DFT results

[transition-state theory on ωB97M-V//r2SCAN+rVV10] amorphous HfO2 with 6.7 OH per nm², reaction HfCl4 → HfCl3* + Cl* at a full inhibitor layer of 1,2-ethanedithiol (bound by ethanedithiol + OH* → C2H5S2* + H2O; 3.3 per nm²), less one molecule per cell,, 1.19 nm² cell, gas at 10 Pa (remark: not checked against measurements; from a constrained structure, not a true saddle; one patch of a glass that a learned potential made; the inhibitors move aside, over an unknown barrier; the top may be a constrained point on the way into the layer; with estimated vibrations): log10 of the surface reaction rate constant relative to the adsorbed state, k in s⁻¹, T = 250 °C = 7.1
[transition-state theory on optB88-vdW//r2SCAN+rVV10] clean (110) surface of tungsten, reaction Zr(NMe2)4 → Zr(NMe2)3* + NMe2* (Zr(NMe2)4 = tetrakis(dimethylamido)zirconium) at a full inhibitor layer of butanethiol (bound by BuSH → C4H9S* + ½ H2; 6.1 per nm²), 1.48 nm² periodic slab, gas held at 10 Pa (remark: not checked against measurements; a surface atom is drawn up, over an unknown barrier; from a constrained structure, not a true saddle; with estimated vibrations): log10 of the surface reaction rate constant relative to the adsorbed state, k in s⁻¹, T = 250 °C = -72.7
[transition-state theory on rev-vdW-DF2//r2SCAN+rVV10] hexagonal La2O3(0001) surface with a hydroxyl density of 10.0 OH/nm², reaction O-H* + MoCl5 → O-MoCl4* + HCl at a full inhibitor layer of aniline (bound by aniline + OH* → C6H6N* + H2O; 3.3 per nm²), 1.20 nm² periodic slab, gas held at 10 Pa (remark: not checked against measurements; a surface atom is drawn up, over an unknown barrier; from a constrained structure, not a true saddle; the adsorbed precursor is ionized, so this holds only at about one per cell; the reference layer relaxed to a lower form; the slab has a lower form; the surface has many forms, and lower ones may exist; the true top may be higher; with estimated vibrations): log10 of the surface reaction rate constant relative to the adsorbed state, k in s⁻¹, T = 400 °C = 2.5
[transition-state theory on optB88-vdW//r2SCAN+rVV10] amorphous SiO2 with 4.1×10¹⁴ OH/cm², reaction O-[C3H9Si]* + AlH3(NMe3) → O-AlH2(NMe3)* + [C3H9Si]H (AlH3(NMe3) = trihydrido(trimethylamine)aluminium) at a full inhibitor layer of (dimethylamino)trimethylsilane (bound by SiMe3(NMe2) + H* → SiC3H9* + C2H7N; 2.8 per nm²), less one molecule per cell,, 1.45 nm² periodic slab, gas held at 10 Pa (remark: not checked against measurements; from a constrained structure, not a true saddle; one patch of a glass that a learned potential made; the slab has a lower form; with estimated vibrations): log10 of the surface reaction rate constant relative to the adsorbed state, k in s⁻¹, T = 250 °C = 0.7
[transition-state theory on rev-vdW-DF2//r2SCAN+rVV10] amorphous InGaZnO4 with 6.9×10¹⁴ OH/cm², reaction O-H* + Ru(dmbd)(CO)3 → O-Ru(CO)3(dmbd·H)* (Ru(dmbd)(CO)3 = tricarbonyl(2,3-dimethylbutadiene)ruthenium), 1.16 nm² periodic slab, gas held at 10 Pa (remark: this method missed its lab check on sticking probabilities; a lower path may exist; one patch of a glass that a learned potential made; the slab has a lower form; with estimated vibrations): log10 of the surface reaction rate constant relative to the adsorbed state, k in s⁻¹, T = 250 °C = -4.0
[transition-state theory on HSE06-D3(BJ)//r2SCAN+rVV10] amorphous Al2O3 with 7.2×10¹⁴ OH/cm², reaction [C6H6N]* + GaCl3 → Cl* + [C6H6N]GaCl2 at a full inhibitor layer of aniline (bound by aniline + OH* → C6H6N* + H2O; 4.5 per nm²), less one molecule per cell,, 1.11 nm² periodic slab, gas held at 10 Pa (remark: not checked against measurements; from a constrained structure, not a true saddle; one patch of a glass that a learned potential made; the slab has a lower form; with estimated vibrations): log10 of the surface reaction rate constant relative to the adsorbed state, k in s⁻¹, T = 250 °C = 4.7
[transition-state theory on optB88-vdW//r2SCAN+rVV10] clean TiN(100), reaction Mo(CO)6 → Mo(CO)5* + CO* at a full inhibitor layer of thiophene (bound by thiophene → C4H3S* + ½ H2; 3.9 per nm²), 1.78 nm² periodic slab, gas held at 10 Pa (remark: not checked against measurements; from a constrained structure, not a true saddle; its electronic state is in doubt; the inhibitors move aside, over an unknown barrier; with estimated vibrations): log10 of the surface reaction rate constant relative to the adsorbed state, k in s⁻¹, T = 250 °C = -14.9
[transition-state theory on rev-vdW-DF2//r2SCAN+rVV10] amorphous Si2N2O substrate exposing 1.7 NH2, 3.4 OH and 3.4 NH sites per square nanometer, reaction N-H* + Ru(PhEt)(Et-chd) → N-Ru(PhEt)(Et-chd·H)* (Ru(PhEt)(Et-chd) = (1-ethyl-1,4-cyclohexadiene)(ethylbenzene)ruthenium), 1.18 nm² periodic slab, gas held at 10 Pa (remark: this method missed its lab check on sticking probabilities; a lower path may exist; its edge-sharing tetrahedra may be unusually reactive; one patch of a glass that a learned potential made; the slab has a lower form; with estimated vibrations): log10 of the surface reaction rate constant relative to the adsorbed state, k in s⁻¹, T = 250 °C = -4.6